LAK on r2SCAN geometries gives an In atom (bonded to 5 O; to 6 O without the defect; 3.67 Å from the defect) at an O vacancy holding one H (charge -1; as H on metal; the missing O was bonded to 2 In and 2 Ga; nearest metals In at 1.9 Å, Ga at 2.1 Å, In at 2.2 Å, Ga at 2.3 Å and Ga at 3.4 Å) in a-In-Ga-O (cation ratio In:Ga = 2:1) (remark: such values missed their lab check, which had only other elements; a learned potential made the glass; it may ionize in a larger cell; metals trap two of the electrons, and in HSE06 such forms are almost never as stable as charge +1; includes a lasting rearrangement of the glass) a quadrupole coupling C_Q of ¹¹⁵In of 301 MHz.

LAK on r2SCAN geometries gives an In atom (bonded to 5 O at 2.10 to 2.12 Å) in amorphous In-Ga-Zn oxide (In:Ga:Zn = 1:4:1) (defect-free, quenched sample 6) (remark: such values missed their lab check, which had only other elements; a learned potential made the glass) a quadrupole coupling C_Q of ¹¹⁵In of 140 MHz.

r2SCAN+rVV10//rev-vdW-DF2 predicts that the reaction 4 Ni2Al3(s) + [Al(N(CH3)2)3]2(g) → 8 NiAl(s) + 6 AlN(s) + 3 C(s) + 9 CH4(g) (remark: this method missed its lab check, putting depositions too far uphill) has an electronic reaction energy of -18.12 eV, a reaction free energy with each gas at 1 bar (200 °C) of -23.66 eV, a reaction free energy with each gas at 1 bar (300 °C) of -24.64 eV and a reaction free energy with each gas at 1 bar (400 °C) of -25.60 eV.

LAK on r2SCAN geometries gives an O atom (bonded to 3 Ga; to 2 Ga without the defect; 2.83 Å from the defect) at an O vacancy with one H 3.6 Å away (charge -1; as H on metal; the missing O was bonded to 1 Ga and 3 Zn; the metals nearest to the vacant site are Zn at 1.2 Å, Ga at 1.6 Å, Zn at 2.4 Å, Ga at 3.0 Å and Ga at 3.5 Å) in amorphous In-Ga-Zn-O (In:Ga:Zn = 1:3:2) (remark: such values missed their lab check; a learned potential made the glass; metals trap two of the electrons, and in HSE06 such forms are almost never as stable as charge +1) a quadrupole coupling C_Q of ¹⁷O of 3.87 MHz.

DD-r2SCAN predicts that a F dopant on an O site (F$_{\mathrm{O}}$) in hexagonal germanium(IV) oxide (total spin moment of 0 μB in the +1 charge state and 1 μB in the 0 charge state) (remark: one charge is never the lowest (negative U)) has a mass-weighted displacement ΔQ between the charge states (+1/0) of 6.70 amu^½ Å and a largest displacement of an atom between the charge states (+1/0) of 0.79 Å.

GGA-PBEsol predicts that Mg/Si co-substituted AlN in the layered hexagonal phase, kept flat, with cation-site fractions of 8.33% and 8.33%, respectively (pinned to the wurtzite polymorph's (0001) surface mesh, biaxial in-plane strain of +2%, cation disorder from a single Al$_{40}$Mg$_{4}$Si$_{4}$N$_{48}$ SQS) (remark: not checked against measurements) has a lattice constant a of 3.181 Å and a lattice constant c of 4.302 Å.

HSE06 ΔSCF on r2SCAN geometries predicts that the complex formed by a N dopant on an O site and a S dopant on an O site (N$_{\mathrm{O}}$–S$_{\mathrm{O}}$) in β-gallium sesquioxide [C2/m, No. 12] (charge +3, on the O site with 3 Ga at 1.84 to 1.94 Å, atom: S with 1 N at 1.62 Å, 1 O at 1.66 Å and 2 Ga at 2.36 to 2.46 Å, part of the defect) (remark: such values missed their lab check, which had only other elements) has a core-level S 2p binding-energy shift (relative to S on O's site at charge 0) of 5.07 eV.

binary-encounter-Bethe (BEB) theory on G0W0 levels//ωB97X-D3(BJ) predicts that gaseous SF4 (name: sulfur tetrafluoride) (remark: not checked against measurements) has an electron energy at the peak of the ionization cross section of 114 eV.

PBEsol ΔSCF on HSE06 geometries predicts that a Ga atom (bonded to 2 N at 1.89 to 1.95 Å and 2 O at 1.96 to 2.00 Å; 2.0 Å from the defect's centre; 0.8 Å into the GaN from the interface at the Ga face (0001) of GaN) at an N vacancy (charge +1; 1.3 Å into the GaN from the interface at the Ga face (0001) of GaN) in a stack of SiO2 on the polar faces of GaN (remark: atoms' shifts narrowly missed their lab check; one small model of the interface; atoms move off their sites) has a core-level Ga 2p binding-energy shift (relative to the same atom without the defect) of 0.73 eV, an initial-state part of the Ga 2p shift (relative to the same atom without the defect) of 0.64 eV and a final-state (screening) part of the Ga 2p shift (relative to the same atom without the defect) of 0.09 eV.

rev-vdW-DF2 predicts that the band of the umbrella of CH3 bonded to Al (2 modes per cell) at the reacting site after the step O-SiMe3* + AlMe3 → O-AlMe2* + SiMe4 (earlier: SiMe3(NMe2) binds at O-H and loses NMe2 as HNMe2) on α-Al$_{2}$O$_{3}$(0001) (hydroxylated, bridging OH: 15.3 nm⁻²) (cell covering 1.4 square nanometres) (remark: such values missed their lab check in r2SCAN+rVV10; the product may have lower forms) has a harmonic wavenumber (intensity-weighted mean) of 1188 cm-1.

RPBE//r2SCAN+rVV10 gives the removal of one surface atom as SiF(g) on partially F-substituted Si(100)-(2×1):Br (one Br per dimer atom, 6.8 Br nm⁻² exchanged for F) (simulation cell with a 1.18 nm² cross-section parallel to the surface) (remark: not checked against measurements; an upper bound) a removal energy (at the easiest site found, with any ligands taken from the surface) of 5.12 eV.

r2SCAN+rVV10 gives the reaction Al-N + H2 → Al-H + H-N of one molecule with one Al-N bond in Al$_{3}$O$_{3}$N in non-crystalline form (scission of one typical 1.89 Å bond, first shell of attacked Al: 1 O + 3 N, of departing N: 4 Al, Al–N–Al angles involving this bond 82°, 88° and 114°) (remark: a learned potential made the glass; other bonds change too; the attacked bond doesn't fully break) a zero-point correction to the reaction energy (from the free gas and the empty glass) of 0.26 eV.